With optB88-vdW, we obtain for Ba2AuCu intermetallic (R3m) a bulk modulus of 20 GPa.
With MACE-MPA-0 (machine-learned potential), we obtain for V2In2N (R-3m) (remark: doubtful: the cell is unstable against strain in DFT) a bulk modulus of 94 GPa.
With PET-OMAD-S (machine-learned potential), we obtain for CdSe (Cmc21) a bulk modulus of 51 GPa. In the lab, CdSe (P63mc) shows a bulk modulus of 53 GPa.
Calculations on Pd2AuZn3 intermetallic (P4/mmm) with PET-MAD-S 1.6 (machine-learned potential) (remark: without LO-TO splitting) yield a top optical phonon of 194 cm⁻¹.